Calculated properties

[r²SCAN] InGaZnO₄ in the amorphous state, Ga atom (bonded to 5 O; 3.43 Å from the defect) at an O vacancy (charge 0; the missing O was bonded to 1 In, 1 Ga and 1 Zn; nearest metals In at 1.6 Å, Ga at 1.6 Å, Zn at 2.7 Å, Zn at 3.1 Å and Ga at 3.4 Å) (remark: not checked against measurements; a learned potential made the glass; with the core hole its sign may differ): Ga 1s BE shift (initial state only) vs. mean Ga BE of the defect-free film = -0.14 eV, initial-state ΔBE(Ga 1s) vs. the same atom without the defect = -0.14 eV